Simulation summary

an isolated pair of neutral Sr atoms, lowest electronic state found by scalar-relativistic r2SCAN -> highest occupied orbital energy (2.2 Å apart) -2.37 eV, highest occupied orbital energy (2.4 Å apart) -2.58 eV, highest occupied orbital energy (2.6 Å apart) -2.61 eV, highest occupied orbital energy (2.8 Å apart) -2.52 eV, highest occupied orbital energy (3 Å apart) -2.93 eV, highest occupied orbital energy (3.25 Å apart) -2.82 eV
an isolated pair of neutral Ag and Lu atoms, lowest electronic state found by scalar-relativistic r2SCAN -> highest occupied orbital energy (0.9 Å apart) -4.43 eV, highest occupied orbital energy (1 Å apart) -4.28 eV, highest occupied orbital energy (1.1 Å apart) -4.13 eV, highest occupied orbital energy (1.2 Å apart) -3.97 eV, highest occupied orbital energy (1.3 Å apart) -3.80 eV, highest occupied orbital energy (1.4 Å apart) -3.85 eV
an isolated pair of neutral Cd and Te atoms, lowest electronic state found by scalar-relativistic r2SCAN -> highest occupied orbital energy (1.4 Å apart) -6.49 eV, highest occupied orbital energy (1.5 Å apart) -6.29 eV, highest occupied orbital energy (1.6 Å apart) -6.13 eV, highest occupied orbital energy (1.8 Å apart) -5.86 eV, highest occupied orbital energy (2 Å apart) -5.62 eV, highest occupied orbital energy (2.2 Å apart) -5.40 eV
isolated neutral Cl–Lu atom pair, lowest electronic state identified by scalar-relativistic r2SCAN -> highest occupied orbital energy (0.3 Å apart) -5.06 eV, highest occupied orbital energy (0.35 Å apart) -4.86 eV, highest occupied orbital energy (0.4 Å apart) -4.05 eV, highest occupied orbital energy (0.45 Å apart) -3.45 eV, highest occupied orbital energy (0.5 Å apart) -3.81 eV, highest occupied orbital energy (0.6 Å apart) -4.74 eV